Calculated properties

With HSE06-D3(BJ)//r2SCAN+rVV10, we obtain for the reaction O-H* + Ru(EtCp)(NC4H4) → O-Ru(EtCp)* + pyrrole (Ru(EtCp)(NC4H4) = (ethylcyclopentadienyl)(pyrrolyl)ruthenium) on amorphous HfO2 with 6.7 OH per nm² (1.19 nm² cell) (remark: not checked against measurements; one patch of a glass that a learned potential made) a reaction energy (from the separated reactants to the adsorbed products) of -0.23 eV, a reaction energy (from the separated reactants to the separated products) of 0.35 eV, a reaction energy (from the separated reactants to the separated products, with the surface annealed) of 0.20 eV and a desorption energy of the gaseous product of 0.58 eV.
Calculations on the N_O defect in amorphous InGaZnO4 with a low mass density of 5.53 g cm⁻³ (O site, original bond lengths Ga–O 1.86 Å, Zn–O 1.94 Å, In–O 2.32 and 2.40 Å) with HSE06 (relaxed in HSE06) (remark: a learned potential made the glass; not checked against measurements, and a related check on crystals missed; one site in one model) yield a reaction energy of filling the O vacancy (negative if favourable) (from ½N2, charge 0 when empty and -1 when filled, Fermi level at the conduction band minimum) of 0.26 eV and a reaction energy of filling the O vacancy (negative if favourable) (from ½N2, charge +2 when empty and -1 when filled, Fermi level at the conduction band minimum) of -0.01 eV.
Calculations on the isolated neutral V–Cs diatomic system (classical trajectories on the repulsive branch of the lowest potential curve found, Cs impinging on stationary V, laboratory impact energy) with scalar-relativistic r2SCAN (remark: not checked against measurements) yield a nuclear stopping cross section (at 361 eV) of 688 eV Å², a nuclear stopping cross section (at 1083 eV) of 1260 eV Å², a nuclear stopping cross section (at 3609 eV) of 2160 eV Å² and a nuclear stopping cross section (at 10827 eV) of 3360 eV Å².
With r2SCAN+rVV10, we obtain for monoclinic (P21/c) ZrO2 with La on 12.5% of the cation sites and compensating vacancies on 3.12% of the O sites, with the dopants filling adjacent cation planes in turn, normal to the polar phase's c axis (stress-free, Zr28La4O62 cell) an effective coordination number of La of 7.1, a mean bond length of La of 2.432 Å, an effective coordination number of Zr of 6.4, a mean bond length of Zr of 2.135 Å, an effective coordination number of O of 3.2 and a mean bond length of O of 2.150 Å.
Calculations on Li on C's site in 3C-SiC [F-43m] (charge +3, Li relaxed off the site, like an interstitial beside a vacancy) with DFT-PBEsol (remark: from a small supercell, whose images affect the defect strongly) yield an on-site force constant of Li (softest direction) of 8.3 eV/Å², an on-site force constant of Li (intermediate direction) of 12.4 eV/Å² and an on-site force constant of Li (stiffest direction) of 12.4 eV/Å².
Calculations on the removal of one surface atom as SiF4(g) on α-cristobalite SiO2(101) slab with 4.9 surface F per nm² plus 2 F in place of each of 3.7 O per nm² (1.63 nm² slab cell) with rev-vdW-DF2//r2SCAN+rVV10 (remark: not checked against measurements; an upper bound) yield a removal energy (at the easiest site found, with any ligands taken from the surface) of 1.71 eV.
With rev-vdW-DF2, we obtain for the transition state of hydrogen in-diffusion at the silicon-terminated NiSi2(111) surface (the most weakly bound atom of an adsorbed layer of 9.8 H atoms/nm² (5 per cell), with the others left on the surface, between its most stable site up to 2.58 Å deep and that 2.58 to 5.16 Å deep) a largest displacement of a host atom (in the cell, from all its H atoms together) of 0.32 Å and a strain energy of the host lattice (in the cell, from all its H atoms together) of 0.95 eV.
With DFT-PBEsol, we obtain for the band of the C-H stretch of CH2 bonded to C and N (the higher in wavenumber of 2 such; one mode per cell) at the reacting site after the step Si-H* + Hf(NEtMe)4 → Si-NEtMe* + HfH(NEtMe)3 on H-saturated Si(100)-2×1 (two H per dimer, one on each Si) (1.2 nm² per periodic cell) (remark: the product may have lower forms) a harmonic wavenumber of 2917 cm-1.
With r2SCAN+rVV10, we obtain for an inhibitor layer of aniline (bound by aniline → C6H6N* + H*) on bare a-Al2O3 (surface cell area 1.11 nm², 0.9 molecules nm⁻²) (remark: one patch of a glass that a learned potential made) a fraction of the surface covered by the molecules' van der Waals spheres of 0.25, a diameter of the widest opening of 8.0 Å and a mean height of the molecules' top atoms above the surface of 5.8 Å.
With r2SCAN+rVV10//rev-vdW-DF2, we obtain for scission of surface-bound Mo(CH2CHCH2)2 into surface-bound Mo(CH2CHCH2) and CH2CHCH2 on Mo(110) (remark: this method puts whole depositions too far uphill) a reaction energy (each species adsorbed separately) of 0.34 eV.
With transition-state theory on rev-vdW-DF2//r2SCAN+rVV10, we obtain for the reaction [C3H7O]* + HfCp(NMe2)3 → NMe2* + [C3H7O]Hf(C5H5)(NMe2)2 (HfCp(NMe2)3 = (cyclopentadienyl)tris(dimethylamido)hafnium) at a full inhibitor layer of isopropanol (bound by iPrOH → C3H7O* + ½ H2; 4.0 per nm²) on clean W(110) surface (1.48 nm² surface unit cell, gas-phase pressure of 10 Pa) (remark: not checked against measurements; a structure isn't fully relaxed; an inhibitor lifts off the surface, over an unknown barrier; an upper limit; from a constrained structure, not a true saddle; the true top may be higher; with estimated vibrations) a log10 of the rate constant of the reaction from the adsorbed state in s⁻¹ (250 °C) of -14.6.
With binary-encounter-Bethe (BEB) theory on Hartree-Fock orbitals with an ωB97M-V threshold, we obtain for gaseous AlMe(NEt2) (name: (diethylamido)(methyl)aluminium) (remark: not checked against measurements) an electron-impact ionization rate coefficient (Maxwellian electrons, kT = 2 eV) of 1e-15 m³/s, an electron-impact ionization rate coefficient (Maxwellian electrons, kT = 3 eV) of 5.8e-15 m³/s, an electron-impact ionization rate coefficient (Maxwellian electrons, kT = 5 eV) of 3e-14 m³/s and an electron-impact ionization rate coefficient (Maxwellian electrons, kT = 10 eV) of 1.4e-13 m³/s.